First-principles data

formula & symmetry & case & method & remark & result \\
\hline
zinc-blende GaAs & F$\bar{4}$3m & Cu$_{Ga}$, defect charge -2, carrier-phonon scattering not included & r²SCAN + T-matrix and Boltzmann transport & this method missed its lab check on dopants that give free carriers; the defect's scattering is probably a little low; the change in the bonds probably reaches beyond the atoms calculated & threshold defect concentration (lowering the lattice thermal conductivity at 300 K by 10%) 4.6e+19 cm⁻³; threshold defect concentration (lowering the lattice thermal conductivity at 300 K by 50%) 8.5e+20 cm⁻³ \\
zinc-blende BP & F-43m & W on B's site, charge +1, 2 unpaired electrons, no free-carrier scattering & HSE06 (partly with r²SCAN force constants) + T-matrix and Boltzmann transport & the same calculation in r2SCAN missed its lab check on dopants that give free carriers; leaves out scattering by the defect's spin or reorientation; from a small supercell, whose images affect the defect strongly & threshold defect concentration (lowering the lattice thermal conductivity at 300 K by 10%) 1.1e+18 cm⁻³; threshold defect concentration (lowering the lattice thermal conductivity at 300 K by 50%) 1.7e+19 cm⁻³ \\
ZnInGaO4 & R3m & N on O's site, ordered model, (3 Ga + 1 Zn)-coordinated O site, neutral, 1 unpaired electron, averaged over directions & r²SCAN + T-matrix and Boltzmann transport & this method missed its lab check; leaves out scattering by the defect's spin or reorientation; the real, disordered material conducts heat much less well & threshold defect concentration (lowering the lattice thermal conductivity at 300 K by 10%) 6.7e+20 cm⁻³ \\
4H-SiC & - & Mn$_{Si}$, 4H polytype, quasi-cubic Si site, q = -2, spin moment 5 μ$_B$, without phonon-carrier scattering, isotropic average & r²SCAN + T-matrix and Boltzmann transport & this method missed its lab check on dopants that give free carriers; the defect's scattering is probably a little low; leaves out scattering by the defect's spin or reorientation & threshold defect concentration (lowering the lattice thermal conductivity at 300 K by 10%) 4e+18 cm⁻³; threshold defect concentration (lowering the lattice thermal conductivity at 300 K by 50%) 9.2e+19 cm⁻³ \\
periclase (MgO) & - & Ba$_{Mg}$, neutral charge state & r²SCAN + T-matrix and Boltzmann transport & this method missed its lab check & threshold defect concentration (lowering the lattice thermal conductivity at 300 K by 10%) 1.3e+19 cm⁻³; threshold defect concentration (lowering the lattice thermal conductivity at 300 K by 50%) 2e+20 cm⁻³ \\
diamond (C) & - & Sc$_{C}$, defect charge -1, carrier-phonon scattering not included & HSE06 (partly with r²SCAN force constants) + T-matrix and Boltzmann transport & the same calculation in r2SCAN missed its lab check on dopants that give free carriers; may not be converged in the phonon mesh; from a small supercell, whose images affect the defect strongly & threshold defect concentration (lowering the lattice thermal conductivity at 300 K by 10%) 1.3e+18 cm⁻³; threshold defect concentration (lowering the lattice thermal conductivity at 300 K by 50%) 1.7e+19 cm⁻³ \\
corundum (Al$_2$O$_3$) & - & As$_{O}$, orientationally averaged, +5 charge state, As displaced on relaxation into an interstitial–vacancy-like pair, without phonon–carrier scattering & r²SCAN + T-matrix and Boltzmann transport & this method missed its lab check on dopants that give free carriers; the defect's scattering is probably a little low & threshold defect concentration (lowering the lattice thermal conductivity at 300 K by 10%) 1e+19 cm⁻³; threshold defect concentration (lowering the lattice thermal conductivity at 300 K by 50%) 1.3e+20 cm⁻³ \\
diamond cubic Si & - & N$_{Si}$, defect charge +1, carrier-phonon scattering not included & PBEsol (partly with r²SCAN force constants) + T-matrix and Boltzmann transport & the same calculation in r2SCAN missed its lab check on dopants that give free carriers & threshold defect concentration (lowering the lattice thermal conductivity at 300 K by 10%) 2.7e+19 cm⁻³; threshold defect concentration (lowering the lattice thermal conductivity at 300 K by 50%) 7.3e+20 cm⁻³ \\
diamond-cubic Ge & Fd-3m & Be on Ge's site, charge -2, no free-carrier scattering & r²SCAN + T-matrix and Boltzmann transport & this method missed its lab check on dopants that give free carriers & threshold defect concentration (lowering the lattice thermal conductivity at 300 K by 10%) 3.4e+19 cm⁻³; threshold defect concentration (lowering the lattice thermal conductivity at 300 K by 50%) 5.1e+20 cm⁻³ \\
BN & F-43m & F on N's site, charge +2, no free-carrier scattering & r²SCAN + T-matrix and Boltzmann transport & this method missed its lab check on dopants that give free carriers; the defect's scattering is probably a little low & threshold defect concentration (lowering the lattice thermal conductivity at 300 K by 10%) 7.5e+18 cm⁻³; threshold defect concentration (lowering the lattice thermal conductivity at 300 K by 50%) 1.1e+20 cm⁻³ \\
ZB InP & - & La$_{In}$, neutral charge state & PBEsol (partly with r²SCAN force constants) + T-matrix and Boltzmann transport & the same calculation in r2SCAN missed its lab check; from a small supercell, whose images affect the defect strongly & threshold defect concentration (lowering the lattice thermal conductivity at 300 K by 10%) 9.8e+17 cm⁻³; threshold defect concentration (lowering the lattice thermal conductivity at 300 K by 50%) 2.4e+19 cm⁻³ \\
beta-Si$_3$N$_4$ & - & Pt$_{Si}$, q = -4, Pt displaced from the lattice site, without electron-phonon scattering, isotropic average & r²SCAN + T-matrix and Boltzmann transport & this method missed its lab check on dopants that give free carriers; the defect's scattering is probably a little low; this method makes the pure crystal's conductivity far too high; a defect's relative effect may be much too large & threshold defect concentration (lowering the lattice thermal conductivity at 300 K by 10%) 1.2e+18 cm⁻³; threshold defect concentration (lowering the lattice thermal conductivity at 300 K by 50%) 1.7e+19 cm⁻³ \\
α-Ga$_2$O$_3$ & - & In$_{Ga}$, direction-averaged value for charge-neutral defects & PBEsol (partly with r²SCAN force constants) + T-matrix and Boltzmann transport & the same calculation in r2SCAN missed its lab check & threshold defect concentration (lowering the lattice thermal conductivity at 300 K by 10%) 2.4e+20 cm⁻³ \\
wurtzite AlN & P63mc & K on Al's site, charge -2, no free-carrier scattering, averaged over directions & HSE06 (partly with r²SCAN force constants) + T-matrix and Boltzmann transport & the same calculation in r2SCAN missed its lab check on dopants that give free carriers; the defect's scattering is probably a little low & threshold defect concentration (lowering the lattice thermal conductivity at 300 K by 10%) 2.5e+18 cm⁻³; threshold defect concentration (lowering the lattice thermal conductivity at 300 K by 50%) 4.5e+19 cm⁻³ \\
tetragonal rutile SnO$_2$ & - & H$_{i}$, direction-averaged, defect charge +1, carrier-phonon scattering not included & r²SCAN + T-matrix and Boltzmann transport & this method missed its lab check on dopants that give free carriers; the defect's scattering is probably a little low & threshold defect concentration (lowering the lattice thermal conductivity at 300 K by 10%) 8.7e+19 cm⁻³ \\
cubic BAs & - & Li$_{i}$, defect charge +1, carrier-phonon scattering not included & r²SCAN + T-matrix and Boltzmann transport & this method missed its lab check on dopants that give free carriers & threshold defect concentration (lowering the lattice thermal conductivity at 300 K by 10%) 1.6e+18 cm⁻³; threshold defect concentration (lowering the lattice thermal conductivity at 300 K by 50%) 1.8e+19 cm⁻³ \\